DFT results

## Ba8CuGa2 in C2/m, (110) surface, 10.8 Å film
DFT-PBEsol results
mean density of states in a window of roughly ±0.2 eV centred on EF: 1.235 states/eV per atom

## Sc3Pd7 in C2/m
DFT (r2SCAN) results
mean atomic volume: 16.1 Å^3/atom

## chalcopyrite ZnGeAs2
SG4 results
computed widest band gap in the vicinity of the Fermi level: 0.223 eV
computed ε(lowest unoccupied) − ε(highest occupied): 0.223 eV
experiment: band gap = 1.15 eV (chalcopyrite, at Γ)

## AgGaSn2 in P4/mmm, No. 123
WC results
mean density of states in a window of roughly ±0.4 eV centred on EF: 0.380 states/eV per atom

## Hf2Zr4GaSb2 in Amm2, No. 38
HISS results
computed band-gap energy: 0.00 eV

## TaRuSi in P21/m, (010) surface, 3.7 Å film
PBEsol+DMFT results
highest long-lived on-site d-electron moment in the paramagnetic (PM) phase: 0.118 μ_B
highest instantaneous on-site magnetic moment of the d electrons: 1.526 μ_B
quasiparticle mass enhancement: 1.067

## HfZrTi2Fe4Ir4Ga4 in I-42m
vdW-DF-cx results
mean density of states in a window of roughly ±0.4 eV centred on EF: 0.362 states/eV per atom

## HgZn3Te4 in Cm
r²SCAN+D3(BJ) results
formation energy: -0.43 eV per atom

## BaZnGa2Al in I-4m2, No. 119, neutral Vac_{Ba}, 25-atom supercell
DFT (r2SCAN) results
mean density of states in a window of roughly ±0.4 eV centred on EF: 0.363 states/eV per atom

## CaZn4Al2 in I4/mmm, No. 139
DFT (r2SCAN) results
a-axis lattice constant: 6.774 Å
c-axis lattice parameter: 5.192 Å

## (010) CoPt3Ni3 surface in Imm2, No. 44, 5.4 Å thick film
DFT-PBEsol results
work function: 5.22 eV

## ordered CaPtSi0.5Ge2.5 in Amm2, No. 38
vdW-DF-C09 results
remark: doubtful: it includes the strain energy of another functional's geometry
formation energy: -0.60 eV per atom

## In2AlSb3 in Imm2, (010) surface, 20.3 Å film
DFT-PBEsol results
surface energy γ: 0.45 J/m^2

## ordered CsNa0.5Li1.5As in Pm, No. 6, Hg_{Na}, sublattice concentration 1/4
DFT (r2SCAN) results
net spin magnetic moment per cell: 1 μ_B
maximum local spin moment: 0.128 μ_B

## ScTeI, sheet
hybrid DFT (HSE06) results
computed widest band gap in the vicinity of the Fermi level: 1.665 eV
computed ε(lowest unoccupied) − ε(highest occupied): 1.665 eV

## PbB2O3F2 in P31m, No. 157, nanosheet, 1-layer-thick film
r²SCAN+rVV10 results
⟨dNN⟩: 1.514 Å
vertical height h between the lowest and highest atoms: 3.124 Å
a-axis lattice constant: 4.595 Å

## LiBrF4 in I-4, No. 82, S_{Br}, S doping level: 12.5%
DFT-PBEsol results
computed widest band gap in the vicinity of the Fermi level: 1.325 eV
computed ε(lowest unoccupied) − ε(highest occupied): 1.325 eV

## Sc4Ni3In in C2/m, No. 12
DFT (r2SCAN) results
computed band-gap energy: 0.00 eV

## HfTeHI in R3m, No. 160, nanosheet, 3L
TASK results
remark: doubtful
work function: 1.83 eV

## Ag3GaBi3S8 in R-3m, neutral Bi vacancy, 30-atom cell
DFT (r2SCAN) results
mean density of states in a window of roughly ±0.4 eV centred on EF: 0.473 states/eV per atom

## YRhAuAg in Pmmm, Hg substituting for Au, 1 in 8
hybrid DFT (HSE06) results
energy of substitution: 0.97 eV

## MnAu14Ge in Amm2, No. 38, neutral Vac_{Au} (site 4 of 7), 32-atom supercell
hybrid DFT (HSE06) results
remark: doubtful
net spin magnetic moment per cell: 8.77 μ_B

## InSbS in C2/m, No. 12, nanosheet, 1-layer-thick film
DFT (LDA) results
energy of cleavage: 0.25 J/m^2

## ordered ZnS0.25Se0.75 in P-43m, No. 215, Sb_{S}, sublattice concentration 1/4
DFT (LDA) results
remark: doubtful: it includes the strain energy of another functional's geometry
energy of substitution: 2.91 eV

## W2RuNi in I4/mmm, No. 139
rev-vdW-DF2 results
mean density of states in a window of roughly ±0.2 eV centred on EF: 0.491 states/eV per atom
average vF: 6.272 10⁵ m/s

## Hf2CrRh in P4/mmm, No. 123
DFT-PBEsol results
K0: 172 GPa

## YHSe2, neutral Y vacancy in a sheet, 32-atom cell
DFT-PBEsol results
computed widest band gap in the vicinity of the Fermi level: 0.857 eV
computed ε(lowest unoccupied) − ε(highest occupied): 0.176 eV

## Ba3Ti2MnO9 in P-3m1, No. 164
r²SCAN+rVV10 results
maximum local spin moment: 2.612 μ_B

## MnZn4Ga8 in Immm, No. 71
MACE-MPA-0 (machine-learned potential) results
remark: doubtful: the cell and its end members may not have kept one structure
energy of mixing ΔE_mix (reference states: MnGa12 and MnZn12, both in space group Im-3): -11.95 meV/atom

## NaHgF3 in R3c, No. 161
r²SCAN+D3(BJ)-ATM results
mean atomic volume: 14.5 Å^3/atom

## Ta4Cr3 in P6/mmm, No. 191
MS0 results
mean density of states in a window of roughly ±0.4 eV centred on EF: 0.824 states/eV per atom

## Zr5Ag in P4/mmm
PET-OMat-S (machine-learned potential) results
elastic stiffness coefficient c44: 55.20 GPa
νH: 0.327
isotropic aggregate VP: 4.412 km/s
transverse elastic wave velocity in the polycrystal: 2.236 km/s
Debye temperature from elastic constants: 265.3 K